Computed values

Ca2Be4AsP3 [Cm]; GGA-PBE; directionally averaged hole effective mass (harmonic mean): 0.257 m_e; modulus of rigidity (Hill average): 56.17 GPa; Hill Young's modulus EH: 136.1 GPa; maximum zone-centre vibrational frequency of the computational cell: 526.6 1/cm; alloy formation enthalpy from the P-3m1 parent compounds CaBe2P2 and CaBe2As2: 3.908 meV per atom; Poisson's ratio (Hill): 0.212
CdTeMoO6 [P-421m], sheet, 2 layers; SCAN; directionally averaged hole effective mass (harmonic mean): 3.906 m_e
Cd2I3Cl [R-3m]; PBE+D3(BJ) (remark: doubtful); directionally averaged hole effective mass (harmonic mean): 0.767 m_e
Ga2Al4As3Sb3 [Pm]; GGA-PBEsol; directionally averaged hole effective mass (harmonic mean): 0.126 m_e; modulus of rigidity (Hill average): 34.05 GPa; Hill Young's modulus EH: 86.00 GPa; Poisson's ratio (Hill): 0.263; Vickers hardness (empirical model): 5.141 GPa; longitudinal wave velocity of the polycrystalline aggregate: 4.854 km/s
Sn2S3Se [Cm]; PBE+D3(BJ) (remark: doubtful); directionally averaged hole effective mass (harmonic mean): 0.894 m_e
In5GaAs2P4 [P1]; GGA-PBEsol; directionally averaged hole effective mass (harmonic mean): 0.097 m_e; alloy formation enthalpy from the Cmc21 parent compounds Ga3AsP2 and In3AsP2: 5.551 meV per atom
LiBiHf2O6 [R3]; GGA-PBE; directionally averaged hole effective mass (harmonic mean): 2.255 m_e
MgZnSi2As4 [I-4]; PBEsol+D3(BJ); directionally averaged hole effective mass (harmonic mean): 0.174 m_e
GaAlSbAs [I212121]; GGA-PBEsol; directionally averaged hole effective mass (harmonic mean): 0.121 m_e; modulus of rigidity (Hill average): 34.70 GPa; Hill Young's modulus EH: 87.53 GPa; maximum zone-centre vibrational frequency of the computational cell: 350.5 1/cm; alloy formation enthalpy from the P-4m2 parent compounds GaAlSb2 and GaAlAs2: 14.49 meV per atom
CaCdF4 [C2/m]; PBEsol+D3 (remark: doubtful); directionally averaged hole effective mass (harmonic mean): 4.118 m_e
YSc4Al2InN8 [Pm]; GGA-PBEsol; directionally averaged hole effective mass (harmonic mean): 0.506 m_e; alloy formation enthalpy from the Pm parent compounds YSc4In3N8 and YSc4Al3N8: 8.740 meV per atom
HfZrTi2O8 [P422]; r²SCAN+rVV10 (remark: doubtful); directionally averaged hole effective mass (harmonic mean): 2.677 m_e